{"compound": "NiAl(110) surface carrying 13.0 adsorbed bromine atoms per nm², with no adsorbates beforehand", "system": "removal of one surface atom as NiBr2(g), cell area 0.92 nm²", "method": "RPBE//r2SCAN+rVV10", "remark": "not checked against measurements; a rebuilt layer, which a real surface needn't reach; an upper bound", "removal energy (at the easiest site found, with any ligands taken from the surface) [eV]": 2.43}
{"compound": "decomposition of the HCl adsorbate to Cl and H adatoms on aluminum-terminated Al3Ti(110)", "method": "harmonic transition-state theory on optB88-vdW//rev-vdW-DF2", "remark": "the same calculation in rev-vdW-DF2 missed its lab check on barriers", "log10 of the forward rate constant in s⁻¹ (200 °C)": 10.7, "log10 of the forward rate constant in s⁻¹ (300 °C)": 10.9, "log10 of the forward rate constant in s⁻¹ (400 °C)": 11.0, "log10 of the backward rate constant in s⁻¹ (300 °C, per site at unit coverages)": 0.6, "log10 of the reaction probability per collision from the gas (300 °C)": -0.6}
{"compound": "hexagonal La2O3", "system": "vacant oxygen site (VO), O site surrounded by 6 La atoms averaging 2.73 Å away, m_tot(q = +2) = 0 μB, m_tot(q = +1) = 1 μB, q = +2 not in its ground-state configuration", "method": "r2SCAN", "remark": "such values missed their lab check", "relaxation energy (charge +2, from the geometry of charge +1) [eV]": 0.80, "Huang Rhys factor (charge +2, from the geometry of charge +1)": 35, "effective phonon energy (charge +2, along the +2/+1 configuration coordinate) [meV]": 16, "relaxation energy (charge +1, from the geometry of charge +2) [eV]": 0.94, "Huang Rhys factor (charge +1, from the geometry of charge +2)": 37, "effective phonon energy (charge +1, along the +2/+1 configuration coordinate) [meV]": 20}
{"compound": "monoclinic HfO2", "system": "interstitial boron atom (B_i), N↑ − N↓ equivalent to 0 μB at q = +1 and 1 μB at q = 0", "method": "HSE06", "remark": "one charge is never the lowest (negative U); such energies were too low in their lab check", "vertical photoionization energy (electron release from charge 0) [eV]": 2.11}
{"compound": "anatase TiO2 with 1 Ti replaced by Sn in a supercell of 8 formula units", "system": "(101)-oriented film under 0% biaxial strain, space group P-42m, axes of the ideal anatase cell", "method": "PBEsol", "remark": "the same calculation in r2SCAN+rVV10 missed its lab check; r2SCAN+rVV10 missed a lab check of how strain shifts anatase's soft mode", "soft-mode frequency along a [cm-1]": 114, "soft-mode frequency along b [cm-1]": 114, "soft-mode frequency along c [cm-1]": 294, "soft-mode share of the ionic permittivity along a": 0.21, "soft-mode share of the ionic permittivity along b": 0.21, "soft-mode share of the ionic permittivity along c": 0.34}
{"compound": "non-polar orthorhombic (Pbcn) Hf0.5Zr0.5O2 with La on 6.25% of the cation sites and F on 3.12% of the anion sites", "system": "stress-free, one quasi-random Hf15Zr15La2O62F2 cell", "method": "PBEsol", "remark": "not checked against measurements", "shortest edge of the pseudocubic cell [Å]": 5.010, "middle edge of the pseudocubic cell [Å]": 5.216, "longest edge of the pseudocubic cell [Å]": 5.696}
{"compound": "In-doped wurtzite AlN with In on 33.3% of cation sites", "system": "film orientation (0001), +3% biaxial strain, single quasi-random Al32In16N48 supercell, mono-domain", "method": "PBEsol", "remark": "not checked against measurements", "elastic constant C11 [GPa]": 268, "elastic constant C12 [GPa]": 90, "elastic constant C13 [GPa]": 95, "elastic constant C33 [GPa]": 248, "elastic constant C44 [GPa]": 89}
{"compound": "cleavage of the Si-N bond in Si(NH2)2F-NH2 (a Si3N4 model cluster) by aqueous F⁻", "system": "3 additional explicit H₂O, etchant at 1 mol L⁻¹, associative reaction path", "method": "ωB97M-V/SMD//B3LYP-D4", "remark": "this method missed its lab check", "electronic energy of the third transition state relative to the separated reactants (Si-F forms) [kJ/mol]": -16.0, "electronic energy of the fourth intermediate relative to the separated reactants (adduct) [kJ/mol]": -56.6, "electronic energy of the fourth transition state relative to the separated reactants (Si-N breaks) [kJ/mol]": -37.4, "electronic energy of the product complex relative to the separated reactants [kJ/mol]": -104.9}
{"compound": "H2SO4-mediated Si–O bond scission in the SiO2 model cluster Si(OSiH3)2F-OSiH3 in water", "system": "explicit solvation by 3 extra waters, 1 molar etchant in preassociated form, associative channel", "method": "LC-ωPBE-D3(BJ)/SMD//B3LYP-D4", "remark": "this method missed its lab check", "Gibbs energy of the reactant complex relative to the separated reactants (25 °C) [kJ/mol]": 32.7, "Gibbs energy of the first transition state relative to the separated reactants (Si-O forms, 25 °C) [kJ/mol]": 67.5, "Gibbs energy of the first intermediate relative to the separated reactants (adduct, 25 °C) [kJ/mol]": 60.7, "Gibbs energy of the second intermediate relative to the separated reactants (adduct, 25 °C) [kJ/mol]": 74.5, "Gibbs energy of the product complex relative to the separated reactants (25 °C) [kJ/mol]": 44.1}
{"compound": "clean tungsten (110) surface", "system": "bis(tert-butylimido)bis(dimethylamido)molybdenum adsorbed on a full inhibitor layer of pyridine (bound by pyridine → C5H4N* + ½ H2; 4.7 per nm²), supercell area of 1.48 nm²", "method": "transition-state theory on optB88-vdW//r2SCAN+rVV10", "remark": "not checked against measurements; with estimated vibrations", "log10 of the rate constant of molecular desorption in s⁻¹ (150 °C)": 9.5, "log10 of the rate constant of molecular desorption in s⁻¹ (250 °C)": 11.5, "log10 of the rate constant of molecular desorption in s⁻¹ (350 °C)": 12.8}
{"compound": "an isolated pair of neutral Ne atoms", "system": "lowest electronic state found, head-on collision, by centre-of-mass energy", "method": "scalar-relativistic CCSD(T)", "remark": "the same calculation in r2SCAN missed its lab check on noble gases' repulsion below 80 eV", "distance of closest approach (at 1000 eV) [Å]": 0.308, "distance of closest approach (at 3000 eV) [Å]": 0.1763}
{"compound": "one Sr atom on free-standing pristine monolayer 1T-TiS2", "method": "RPBE on r2SCAN+rVV10 geometries", "remark": "not checked against measurements", "barrier to pass through the sheet from where it lands [eV]": 4.54}
{"compound": "three-coordinated Si defect (2 × N, 1 × O neighbors) near the interface of Si(001) with Si2N2O", "system": "3.4 Å into the amorphous Si2N2O from interface 2, total charge 0, reaction: Si-H + H′2 → Si-H′ + HH′", "method": "HSE06", "remark": "one path at one site in one model; not checked against measurements", "energy of the initial state relative to the neutral passivated site alone and H2 in the gas [eV]": 0.36, "energy of the transition state relative to the neutral passivated site alone and H2 in the gas [eV]": 2.77, "energy of the final state relative to the neutral passivated site alone and H2 in the gas [eV]": 0.36}
{"compound": "near-interface Ge dangling bond with three Ge back-bonds at GeO2/Ge(001)", "system": "0.9 Å into the Ge from interface 1, total charge 0, reaction: Ge-H + H2O → Ge-OH + H2", "method": "r2SCAN + transition-state theory with a kT/h prefactor", "remark": "one path at one site in one model; not checked against measurements", "log10 of the zero-point-corrected forward rate per second (at 125 °C)": -7.4, "log10 of the zero-point-corrected forward rate per second (at 400 °C)": 1.2}
{"compound": "gas-phase dissociative electron attachment e⁻ + nPrCOOH → nPr⁻ + HOCO", "system": "parent molecule: butyric acid", "method": "B2GP-PLYP-D3(BJ)//ωB97X-D3(BJ)", "remark": "not checked against measurements", "thermochemical threshold energy at 0 K [eV]": 4.06}
{"compound": "LaCl3(10-10) surface", "system": "reaction La(CH3)* + Cl* + CH4(g) → La(CH3)2* + HCl(g) at a top La atom (originally bonded to 8 Cl), cell area 1.96 nm²", "method": "ωB97M-V//r2SCAN+rVV10", "remark": "not checked against measurements", "reaction energy of the ligand's uptake [eV]": 3.02}
{"compound": "BuSH adsorbed on Si(100)-(2×1), with one H on each dimer atom", "system": "coverage 0.85 per nm², intact", "method": "RPBE-D3//r2SCAN+rVV10", "remark": "not checked against measurements", "adsorption energy (negative if bound) [eV]": -0.37}
{"compound": "OSG network (SiCOH) of composition Si27C18O45H54 with 1.5 silicon atoms per CH3 group", "system": "reaction Si-O + H2O → Si-OH + H-O of one molecule with one Si-O bond, one bond chosen as representative, 1.61 Å long, coordination 4 O at the attacked Si and 2 Si at the leaving O, angle at that O 145°", "method": "transition-state theory on r2SCAN+rVV10", "remark": "not checked against measurements; the glass is a bond-switching model; may be several orders of magnitude too high; no tunnelling or back reaction", "log10 of the rate constant in s⁻¹ (once the molecule is beside the bond, 25 °C)": -17.8, "log10 of the rate per bond in s⁻¹ (in equilibrium with the gas at 1 bar, 25 °C)": -18.0}
{"compound": "orthorhombic Pt3Si", "system": "geometry optimized at the r²SCAN level, axis convention c < a < b", "method": "PBEsol", "product ρλ of resistivity and mean free path (constant mean free path, along a) [×10⁻¹⁶ Ω m²]": 35.6, "product ρλ of resistivity and mean free path (constant mean free path, along b) [×10⁻¹⁶ Ω m²]": 24.0, "product ρλ of resistivity and mean free path (constant mean free path, along c) [×10⁻¹⁶ Ω m²]": 29.5, "product ρλ of resistivity and mean free path (constant mean free path, from the conductivity's mean over directions) [×10⁻¹⁶ Ω m²]": 28.9}
{"compound": "monoclinic (P21/c) ZrO2", "system": "clamped to the polar phase's (011) plane at -1% biaxial strain, in its own lowest orientation", "method": "r2SCAN+rVV10", "effective coordination number of Zr": 6.4, "mean bond length of Zr [Å]": 2.146, "effective coordination number of O": 3.3, "mean bond length of O [Å]": 2.148}
{"compound": "the gas-phase reaction BMe → B + Me", "method": "PBE0-D3(BJ)", "B-C distance to the leaving ligand in the reactant [Å]": 1.530, "total Wiberg-Mayer bond order to the leaving ligand": 1.16, "relaxed force constant of the bond that breaks [N/m]": 381, "Bader charge on the leaving ligand in the reactant [e]": -0.74, "electronic dissociation energy to unrelaxed fragments [kJ/mol]": 424}
{"compound": "the aqueous cleavage of the Ge-Ge bond of Ge(GeH3)3-GeH3 (a cluster model of germanium) by water", "system": "3 further explicit waters, in pure water, direct path with no adduct", "method": "ωB97M-V/C-PCM//B3LYP-D4", "remark": "this method missed its lab check; rough, as its top isn't a saddle; ωB97M-V's barriers for Ge and SiGe are far above those from measured etch rates", "Gibbs energy barrier at 25 °C (largest rise from the reactants or any minimum reached first) [kJ/mol]": 217.4, "log10 of the Eyring rate per bond in s⁻¹ (25 °C, in pure water)": -25.3}
{"compound": "B at an Ti site in a-TiN", "system": "avg. over sites", "method": "r2SCAN", "remark": "not checked against measurements; a learned potential made the glass; some hops differ from the host atom's; sites were chosen for an easy hop of the host's atom", "binding energy to a neighbouring Ti vacancy (positive if they attract) [eV]": 0.56, "activation energy of the vacancy hop relative to Ti's own (barrier difference less binding) [eV]": -0.39}
{"compound": "OH⁻-induced Si–C bond scission in Si(OSiH3)3–CH3 (low-k OSG cluster model) in aqueous solution", "system": "3 additional explicit H₂O, etchant at 1 mol L⁻¹, associative reaction path", "method": "LC-ωPBE-D3(BJ)/SMD//B3LYP-D4", "remark": "this method missed its lab check", "Gibbs energy of the reactant complex relative to the separated reactants (25 °C) [kJ/mol]": 40.1, "Gibbs energy of the first transition state relative to the separated reactants (Si-O forms, 25 °C) [kJ/mol]": 69.3, "Gibbs energy of the intermediate relative to the separated reactants (adduct, 25 °C) [kJ/mol]": 30.2, "Gibbs energy of the second transition state relative to the separated reactants (Si-C breaks and H transfer, 25 °C) [kJ/mol]": 149.8, "Gibbs energy of the product complex relative to the separated reactants (25 °C) [kJ/mol]": -98.8}